Simulation summary

At the r²SCAN level, a Cl dopant on an Al site in Os<sub>2</sub>Al<sub>3</sub> [I4/mmm] (crystallographic Al site with multiplicity 4 and Wyckoff letter e) (remark: not checked against measurements) shows a formation energy relative to the most stable Cl site in the extreme Os-rich limit, where a native defect has zero formation energy of 0.00 eV, a formation energy relative to the most stable Cl site in the extreme Al-rich limit, where a native defect has zero formation energy of 0.95 eV and an E_f − E_f,min for Cl sites at mid-range chemical potentials of 0.00 eV.
At the HSE06 ΔSCF on r2SCAN geometries level, the vacancy–Li complex (VO–LiZn) in wurtzite ZnO (charge -1, atom: Zn with 3 O at 2.02 Å and 2 Zn at 2.67 to 2.68 Å, 1.7 Å from the defect) (remark: such values missed their lab check, which had only other elements) shows a Zn 2p XPS chemical shift relative to the defect-free host of -0.17 eV.